DFT results

Formula & Space group & Case & Functional & Remark & Result \\
\hline
Ca4MgAg3 & P4/mmm & neutral Ag monovacancy (V_Ag) (site 3 of 3), 32-site supercell & MS-PBEl & - & density of states within about 0.4 eV of the Fermi energy 0.714 states/eV per atom \\
Ti3PtC2 & P63/mmc & neutral Ti monovacancy (V_Ti) (3-fold site), 48-site supercell & DFT-HSE06 & - & density of states within about 0.4 eV of the Fermi energy 0.390 states/eV per atom \\
antiperovskite Ti3AlC & - & - & WC & - & density of states within about 0.4 eV of the Fermi energy 0.692 states/eV per atom \\
Ti3Fe2Al & P4/mmm & neutral Ti-on-Al antisite, 24-atom cell & vdW-DF-C09 & - & density of states within about 0.4 eV of the Fermi energy 0.799 states/eV per atom; electron spin polarization in an energy window around EF -0.98 %; M_tot per cell 0.714 μB; max. atomic spin moment ms 0.288 μB \\
Co3Ni5 & Pmm2 & neutral Ni vacancy (site 3 of 5), 32-atom cell & DFT-r2SCAN & - & density of states within about 0.4 eV of the Fermi energy 1.018 states/eV per atom; electron spin polarization in an energy window around EF -72.99 %; M_tot per cell 36.45 μB; max. atomic spin moment ms 2.033 μB \\
Rh4Zn3Sb & I4/mmm & Pb substituting for Sb, 1 in 4 & DFT (LDA) & - & density of states within about 0.4 eV of the Fermi energy 0.278 states/eV per atom \\
Pd2In3 & P-3m1 & Sn atom occupying a Pd lattice site (Sn_Pd), 1 in every 12 substituted & DFT-r2SCAN & doubtful & density of states within about 0.4 eV of the Fermi energy 0.239 states/eV per atom \\
Ti3AgS6 & P-31c & neutral Ag antisite on the Ti site (Ag_Ti) (site 1 of 2), 40-site supercell & BEEF-vdW & - & density of states within about 0.4 eV of the Fermi energy 0.483 states/eV per atom \\
Zr3AlS & Cmcm & - & DFT-HSE06 & - & density of states within about 0.4 eV of the Fermi energy 0.519 states/eV per atom \\
Sr5InGe2 & Fmmm & - & BEEF-vdW & - & density of states within about 0.4 eV of the Fermi energy 0.752 states/eV per atom \\
Ag3Al4 & R3 & - & DFT-r2SCAN & - & density of states within about 0.4 eV of the Fermi energy 0.314 states/eV per atom \\
Sn8Ge3Si5 & Pm & - & DFT (LDA) & - & density of states within about 0.4 eV of the Fermi energy 0.129 states/eV per atom \\
TaSn2 & P3212 & Pb substituting for Sn, 1 in 18 & DFT-HSE06 & - & density of states within about 0.4 eV of the Fermi energy 0.350 states/eV per atom \\
HfVS2Se2 & - & neutral S monovacancy (v_S) (next to 1 Hf and 2 V) in a sheet, 36-site supercell & optPBE-vdW & - & density of states within about 0.4 eV of the Fermi energy 0.410 states/eV per atom; electron spin polarization in an energy window around EF 53.92 %; M_tot per cell 7.984 μB; max. atomic spin moment ms 1.427 μB \\
Pd5AgSn3 & P63/mcm & - & DFT (LDA) & - & density of states within about 0.4 eV of the Fermi energy 0.356 states/eV per atom \\
TiVPd4 & C2/m & - & DFT-HSE06 & - & density of states within about 0.4 eV of the Fermi energy 0.609 states/eV per atom \\
ζ′-Au5Sn & - & Y atom occupying a Sn lattice site (Y_Sn), 1 in every 4 substituted & HISS & - & density of states within about 0.4 eV of the Fermi energy 0.242 states/eV per atom \\
CoPt3Ni4 & Cm & Pb atom occupying a Pt lattice site (Pb_Pt) (site 3 of 3), 1 in every 12 substituted & DFT-PBEsol & - & density of states within about 0.4 eV of the Fermi energy 1.339 states/eV per atom; electron spin polarization in an energy window around EF -49.38 %; M_tot per cell 20.55 μB; max. atomic spin moment ms 1.891 μB \\
Sc4AsS3 & I4/mmm & neutral Sc vacancy (next to 1 As and 5 S), 32-atom cell & r²SCAN+rVV10 & - & density of states within about 0.4 eV of the Fermi energy 0.407 states/eV per atom \\
ScTiIr & P31m & Hf atom occupying a Ti lattice site (Hf_Ti), 1 in every 9 substituted & HSE12s & - & density of states within about 0.4 eV of the Fermi energy 0.765 states/eV per atom \\
SrCa4Ag2 & P21/m & neutral Ag monovacancy (V_Ag) (next to 6 Ca and 3 Sr), 28-site supercell & DFT-PBEsol & - & density of states within about 0.4 eV of the Fermi energy 0.911 states/eV per atom \\
La6CN2O3 & C2/m & - & DFT-r2SCAN & - & density of states within about 0.4 eV of the Fermi energy 0.247 states/eV per atom \\
BaSrPdAg & F-43m & - & MS-B86bl & - & density of states within about 0.4 eV of the Fermi energy 0.526 states/eV per atom \\
CuGa4Al & I4/mcm & In atom occupying a Ga lattice site (In_Ga), doped with 12.5% indium & DFT-r2SCAN & - & density of states within about 0.4 eV of the Fermi energy 0.300 states/eV per atom \\